First-principles data

1. hydrogen interstitial (H_i) in amorphous In-Mg oxide with In:Mg = 5:1, charge +1, as a hydroxyl whose O is bonded to Mg at 2.08 Å, In at 2.20 Å, In at 2.47 Å, with the next O 2.3 Å from H: r²SCAN (remark: a learned potential made the glass; this method's wavenumbers just missed their lab check) O-H stretching vibration wavenumber without anharmonic correction 3659 cm⁻¹, O-H bond length 0.970 Å, Bader atomic charge of H 0.59 e
2. H at an interstitial site in amorphous In-Ga-Sn oxide (In:Ga:Sn = 4:1:1 at. ratio), charge +1, as a hydroxyl whose O is bonded to In at 2.14 Å, In at 2.25 Å, In at 2.31 Å, with the next O 1.4 Å from H: r²SCAN (remark: a learned potential made the glass; this method's wavenumbers just missed their lab check) O-H stretching vibration wavenumber without anharmonic correction 2119 cm⁻¹, O-H bond length 1.054 Å, Bader atomic charge of H 0.63 e
3. H at an interstitial site in amorphous In-Ga-Zn oxide (In:Ga:Zn = 2:1:3 at. ratio), charge +1, as a hydroxyl whose O is bonded to Zn at 1.93 Å, In at 2.10 Å, with the next O 1.88 Å from H: r²SCAN (remark: a learned potential made the glass; this method's wavenumbers just missed their lab check) O-H stretching vibration wavenumber without anharmonic correction 3533 cm⁻¹, O-H bond length 0.973 Å, Bader atomic charge of H 0.62 e
4. hydrogen interstitial (H_i) in amorphous In-Sb oxide with In:Sb = 5:1, charge -1, as a hydroxyl whose O is bonded to In at 2.16 Å, In at 2.19 Å, In at 2.63 Å, with the next O 2.15 Å from H: r²SCAN (remark: a learned potential made the glass; this method's wavenumbers just missed their lab check) O-H stretching vibration wavenumber without anharmonic correction 3626 cm⁻¹, O-H bond length 0.971 Å, Bader atomic charge of H 0.56 e